B3LYP-D4/C-PCM with no outer waters run on [Cd(H₂PO₄)₂(H₂O)₄] dissolved in water, octahedral, singlet, ligand bound by 2 phosphoryl O, protonated at phosphoryl O ×4; ligand, in any protonation state: phosphate finished: highest normal-mode frequency (harmonic) = 3826 1/cm
B3LYP-D4/C-PCM with no outer waters run on aqueous [Ga(C₂H₈N₂)₃]³⁺ ion, octahedral, singlet, ligand bound by 6 amine N; ligand, in any protonation state: ethylenediamine finished: highest normal-mode frequency (harmonic) = 3533 1/cm
B3LYP-D4/C-PCM with no outer waters run on aqueous [Co(C₂H₈N₂)₂(H₂O)₂]³⁺ ion, octahedral, singlet, ligand bound by 4 amine N; ligand, in any protonation state: ethylenediamine finished: highest normal-mode frequency (harmonic) = 3788 1/cm
B3LYP-D4/C-PCM with no outer waters run on [Ge(C₆H₄NO₂)(OH)₅]²⁻ in aqueous solution, octahedral, singlet, ligand bound by 1 carboxyl O; ligand, in any protonation state: picolinate finished: highest normal-mode frequency (harmonic) = 3812 1/cm
B3LYP-D4/C-PCM with no outer waters run on [Zn(C₃H₄N₂)₂(OH)(H₂O)]+ in aqueous media, distorted tetrahedral, singlet, ligand bound by 2 ring N, protonated at ring N ×2; ligand, in any protonation state: imidazole finished: highest normal-mode frequency (harmonic) = 3822 1/cm
B3LYP-D4/C-PCM with no outer waters run on [GeF(H₂O)₂]+ in aqueous media, trigonal pyramidal, singlet finished: highest normal-mode frequency (harmonic) = 3764 1/cm
B3LYP-D4/C-PCM with no outer waters run on Ag(C₁₀H₁₂N₂O₈)(H₂O)³⁻ (aq), roughly trigonal bipyramidal, singlet, ligand bound by 2 amine N and 2 carboxyl O; ligand, in any protonation state: ethylenediaminetetraacetate finished: highest normal-mode frequency (harmonic) = 3313 1/cm
B3LYP-D4/C-PCM with no outer waters run on aqueous [TiO(C2H6O2)(H2O)3]²⁺, distorted octahedral, singlet, ligand bound by 2 alcohol OH, protonated at coordinated alcohol O ×2; ligand, in any protonation state: ethylene glycol finished: highest normal-mode frequency (harmonic) = 3808 1/cm
B3LYP-D4/C-PCM with no outer waters run on [Au(C₃H₂O₄)(OH)]²⁻ in aqueous solution, linear, singlet, ligand bound by 1 carboxyl O; ligand, in any protonation state: malonate finished: highest normal-mode frequency (harmonic) = 3783 1/cm
B3LYP-D4/C-PCM with no outer waters run on [Sn(C₂O₄)(OH)₃(H₂O)]⁻(aq), distorted octahedral, singlet, ligand bound by 2 carboxyl O; ligand, in any protonation state: oxalate finished: highest normal-mode frequency (harmonic) = 3802 1/cm
B3LYP-D4/C-PCM with no outer waters run on [TiCl₂(OH)₂(H₂O)₂]⁻(aq), distorted octahedral, doublet finished: highest normal-mode frequency (harmonic) = 3826 1/cm
B3LYP-D4/C-PCM with no outer waters run on [Ba(NO₃)(H₂O)₈]+ in aqueous media, capped square antiprismatic, singlet, ligand bound by 1 O; ligand, in any protonation state: nitrate finished: highest normal-mode frequency (harmonic) = 3852 1/cm
B3LYP-D4/C-PCM with no outer waters run on aqueous [Cr(C6H4O2)2(H2O)2]⁻, octahedral, quartet, ligand bound by 4 phenolic O; ligand, in any protonation state: catecholate finished: highest normal-mode frequency (harmonic) = 3816 1/cm
B3LYP-D4/C-PCM with no outer waters run on [Au(C₂H₄NO₂)₂]+ in aqueous media, square planar, singlet, ligand bound by 2 amine N and 2 carboxyl O; ligand, in any protonation state: glycinate finished: highest normal-mode frequency (harmonic) = 3508 1/cm
B3LYP-D4/C-PCM with no outer waters run on aqueous [NiF4(H2O)2]⁻, octahedral, doublet finished: highest normal-mode frequency (harmonic) = 3817 1/cm
B3LYP-D4/C-PCM with no outer waters run on [Sb(H₂PO₄)₂(OH)(H₂O)] dissolved in water, seesaw, singlet, ligand bound by 2 phosphoryl O, protonated at phosphoryl O ×4; ligand, in any protonation state: phosphate finished: highest normal-mode frequency (harmonic) = 3813 1/cm
B3LYP-D4/C-PCM with no outer waters run on [Ti(C₄H₄O₆)(H₂O)₄]+ in aqueous media, octahedral, doublet, ligand bound by 1 alcohol O and 1 carboxyl O, protonated at alcohol O and carboxyl O; ligand, in any protonation state: L-tartrate finished: highest normal-mode frequency (harmonic) = 3826 1/cm